Calculated properties

α-cristobalite SiO2(101) with 4.9 single silanols per nm², band of the umbrella of CH3 bonded to Si (2 modes per cell) at the reacting site after the step O-H* + SiMe3(OMe) → O-SiMe2(OMe)* + CH4, 1.6 nm² cell by r²SCAN+rVV10 (remark: not checked against measurements; the product may have lower forms) → per-cell infrared absorption intensity for light polarized normal to the surface 44 km/mol
Ga vacancy near the interface of Si3N4 on the polar faces of Al0.25Ga0.75N, 3.9 Å inside Al0.25Ga0.75N from its N-polar (000-1) interface with Si3N4 (interface 2), bonded to 4 N by HSE06 (remark: one site in one model; this method missed its lab check) → 14N isotropic hyperfine interaction at the main spin-bearing atom, charge state -1 17.9 MHz
perovskite-phase SrZrO3 with 1 scandium and 1 niobium co-substituted for zirconium in every 8 formula units, zero-stress geometry in P-1, lowest-energy atomic arrangement found, axes chosen so that apc ≤ bpc ≤ cpc by PBEsol (remark: the same calculation in r2SCAN+rVV10 missed its lab check; its force constants are noisier than usual) → soft TO mode frequency for E ∥ a 117 cm-1, frequency of the soft mode polarized along b 101 cm-1, wavenumber of the soft transverse optical phonon polarised along c 101 cm-1, ratio of the soft-mode dielectric strength to the ionic permittivity along a 0.16, relative contribution of the soft mode to the lattice dielectric constant along b 0.10, fraction of the c-axis ionic permittivity due to the soft mode 0.11
Ta diffusion along the Σ5 (310)[001] symmetric tilt grain boundary in fcc Rh by PBEsol (remark: the same calculation in r2SCAN missed its lab check) → activation enthalpy of diffusion in the [001] direction, including any defect formation enthalpy 1.74 eV, activation enthalpy of diffusion in the [1-30] direction, including any defect formation enthalpy 1.92 eV, activation energy in the easiest direction minus the bulk value -2.31 eV, Ea,gb(min) − Ea,bulk + ΔE_seg -2.53 eV
CHF3 bound to hydroxylated bixbyite-phase In2O3(111), areal density of bridging OH 3.4/nm², intact molecule, surface coverage 0.56 nm^-2 by r²SCAN+rVV10 → shortest nonbonded distance from H of the adsorbed species to O of the substrate surface 2.27 Å, largest adsorption-induced change in C-F bond length 0.017 Å, largest adsorption-induced change in C-H bond length -0.003 Å
unpassivated Pt(111) surface, reaction Et* + H* → C2H6 (ligand's removal by adsorbed hydrogen; following C2H6 → Et* + H*), cell cross-section 1.07 nm² parallel to the surface by transition-state theory on r²SCAN+rVV10 (remark: not checked against measurements; its electronic state is in doubt) → log10(k/s⁻¹) at 100 °C 1.2, log10(k/s⁻¹) at 200 °C 3.8, log10(k/s⁻¹) at 300 °C 5.5, log10(k/s⁻¹) at 400 °C 6.6
a Si dangling bond (backed by one Ge, one O and one Si) with added Cl near the interface of HfO2/SiO2 on Si0.5Ge0.5(001) strained to Si, 0.4 Å into the Si0.5Ge0.5 from interface 4, the lower (001) face of Si0.5Ge0.5 against SiO2 by HISS (remark: one site in one model; the site was built around H, so may be tight; a lower structure may be missing; not checked against measurements) → E_pass (vs. Cl2 molecules, EF at Si0.5Ge0.5 midgap, exothermic if negative) -3.20 eV, passivation energy ΔE_pass with HCl as precursor and 1/2 H2 as by-product (negative = exothermic), EF at midgap of Si0.5Ge0.5 -2.18 eV
HCOOH* → HCO* + OH* on CH2CHCH2-precovered Ru(0001) (2.9 CH2CHCH2/nm²), 1.02 nm² of surface per periodic cell by rev-vdW-DF2 (remark: not checked against measurements; an adsorbed state may be short-lived) → energy of reaction with all species adsorbed separately -0.58 eV
Al(N(CH3)2)(Me-amd) adsorbed on Al/Cu-terminated θ-CuAl2(101), Me-amd: N,N'-dimethylacetamidinate by rev-vdW-DF2 → net atoms-in-molecules (AIM) charge of the adsorbate 0.43 e, ΔΦ upon adsorption (1 adsorbate per 1.88 nm²) -1.09 eV, highest adsorbate normal-mode frequency (harmonic approximation) 3055 cm-1
indium gallium oxide (amorphous, 2 In per 1 Ga), O atom (neighbours Ga at 1.84 Å (which has 4 O), In at 2.12 Å (6 O), In at 2.15 Å (5 O); 3.04 Å from the defect) at interstitial H (charge -1; as H on metal; nearest metals In at 1.7 Å, In at 2.7 Å, In at 2.9 Å, In at 3.3 Å and In at 3.4 Å) by HSE06 ΔSCF on r²SCAN geometries (remark: not checked against measurements; a learned potential made the glass; usually not the lowest form at this charge; includes a lasting rearrangement of the glass; without the cell's charged background, about 0.2 eV higher per unit of positive charge) → O 1s XPS binding energy shift vs. the mean over O atoms in the defect-free film -0.05 eV
amorphous Ga2O3, O atom (bonded to 3 Ga; to 2 Ga without the defect; 2.92 Å from the defect) at an O vacancy (charge +2; the missing O was bonded to 3 Ga; nearest metals Ga at 1.8 Å, Ga at 2.5 Å, Ga at 2.5 Å, Ga at 2.5 Å and Ga at 3.1 Å) by LAK on r²SCAN geometries (remark: such values missed their lab check; a learned potential made the glass; includes a lasting rearrangement of the glass) → electric quadrupole coupling constant C_Q of the O-17 nucleus 5.06 MHz
O vacancy with added F near the interface of SiO2 on the polar faces of 4H-SiC (model 3), depth 0.8 Å in a-SiO2 from interface 1, on Si-face 4H-SiC (0001) by HSE06 (remark: one site in one model; the passivant doesn't stay bonded at the defect; not checked against measurements) → binding energy (positive if bound) relative to interstitial F 3.1 Å into the amorphous SiO2 (Fermi level at mid-gap of 4H-SiC) 1.36 eV, binding energy (positive if bound) relative to interstitial F 3.1 Å into the amorphous SiO2 (Fermi level at the CBM of 4H-SiC) 0.66 eV
short-circuited Nb(110)/ZrO2(001)/Nb(110) capacitor with a polar Pca2_1 film, 8-cation-layer film, bcc-Nb strained to the film lattice, abrupt monodomain model, polarization referenced to the cubic fluorite phase by PBEsol on r²SCAN+rVV10 geometries (remark: the same calculation in r2SCAN+rVV10 missed its lab check; includes any change in the interface's bonding) → ΔΦB for electrons (P away from electrode − P toward electrode) 0.16 eV
antipolar orthorhombic (Pbca) HfO2 with La on 6.25% of the cation sites and compensating vacancies on 1.56% of the O sites, clamped to the polar phase's (111) plane at 0% biaxial strain, in its own lowest orientation, one quasi-random Hf30La2O63 cell by PBEsol (remark: not checked against measurements) → total energy relative to the ferroelectric orthorhombic (Pca2_1) film -9.1 meV per formula unit
C-type Sc2O3, Ar interstitial by r²SCAN with HSE06 band edges (remark: the carriers may be the host's own; a lower state may be missing; the guest may have taken a host atom's site) → ZPL of the conduction-band-to-defect transition (initial charge state +2) 4.20 eV
penetration of atomic nitrogen into the scandium-terminated (010) surface of ScSi, axes c < a < b, the most weakly bound atom of an adsorbed layer of 10.3 N atoms/nm² (6 per cell), with the others left on the surface, from its most stable site up to 2.15 Å deep to that 2.15 to 4.3 Å deep by RPBE on rescaled rev-vdW-DF2 geometries (remark: not checked against measurements) → zero-point-exclusive overall barrier height 1.29 eV
reaction AlH3(N(CH3)3)* → AlH3* + N(CH3)3* on Ir(111) precovered with 3.1 acac per nm², 1.61 nm² cell, acac: acetylacetonate by r²SCAN+rVV10//rev-vdW-DF2 (remark: the same calculation in rev-vdW-DF2 missed its lab check on clean surfaces' barriers; a bond is so stretched that an adsorbate may be little more than its pieces; the layer rearranges into a higher form than its reference, and a lower one may exist; an adsorbed state may be short-lived; it may split as it lands; the layer has a lower arrangement that the search missed; the barrier may be far too high, as the path may not begin at the reactant's lowest pose; the search may have missed a lower arrangement of the layer; only an estimate, as no saddle converged) → activation barrier relative to the adsorbed reactant 1.76 eV
m-ZrO2, Pt-for-Zr substitution, total magnetization (μB): 1 for q = +1, 0 for q = 0 by DD-r²SCAN → mass-weighted atomic displacement between the relaxed +1 and 0 charge states 2.31 amu^½ Å, max. atomic displacement, +1/0 0.16 Å
breaking of the Al-N bond in a cluster model of AlN, Al(OH)F(H2O)-NHAl(OH)2(H2O), on reaction with H3PO4 in the aqueous phase, 3 additional explicit water molecules, 1 M etchant, pathway in which the metal first binds the incoming group by ωB97M-V/C-PCM//B3LYP-D4 (remark: this method missed its lab check; no saddle was found, so a constrained structure stands in for it; includes the metal's uptake of water; the metal may hold too few waters; forms with a further bridge, which can be much lower, were left out) → ΔG_TS2 relative to the free reactants (Al-N breaking, T = 25 °C) -19.2 kJ mol⁻¹
hydroxylated α-Al2O3(0001) with 15.3 bridging OH per nm², reaction O-H* + Al(iBu)3 → O-Al(iBu)2* + isobutane (first ligand exchange), calculated in a cell of 1.37 square nanometers by HSE06-D3(BJ)//r²SCAN+rVV10 → lowest unoccupied eigenvalue of the final-state slab (E_vac = 0, any gas-phase product removed) -1.03 eV
SiBr2CH3* → CH3* + SiBr2* on the Si-terminated (10-11) surface of hexagonal MoSi2 by r²SCAN+rVV10//rev-vdW-DF2 (remark: the same calculation in rev-vdW-DF2 missed its lab check; only an estimate, as no saddle converged) → activation barrier relative to the adsorbed reactant 0.66 eV
a single Mo adatom at a B step (with a triangular microfacet) of Mg(0001) by PBEsol (remark: the same calculation in r2SCAN+rVV10 missed its lab check on barriers; the adatom is metastable, as it's lower once it enters or rearranges the surface; functionals disagree on its spin) → Ed for hopping along the lower side of the step edge 0.158 eV, step-descent barrier by hopping, from the upper step edge 0.532 eV, Eex for descent of the step (from the upper edge) 0.011 eV
amorphous SiOCN network in which 11% of the atoms are hydrogen (simulation cell Si40O40N18C10H14), reaction Si-N + H2S → Si-SH + H-N of one molecule with one Si-N bond, mean value for 3 representative bonds by PBE0-D3(BJ) on r²SCAN+rVV10 geometries (remark: the same calculation in r2SCAN+rVV10 missed its lab check on reaction energies; the glass is a bond-switching model; at some sites the attacked bond doesn't fully break) → energy change on reaction, starting from the free gas and the gas-free glass (negative when favoured) 1.34 eV
clean Nb(110) single-crystal surface, ordered monolayer of the phosphonic acid C4H11O3P (R-PO(OH)2 → RPO3H* + ½ H2, R = butyl), 4.34 molecules/nm², 1 per cell by optB88-vdW on rev-vdW-DF2 geometries (remark: not checked against measurements) → per-molecule reaction energy ΔEr (from the uncoated surface and gaseous reactant, ΔEr < 0 favorable) -3.58 eV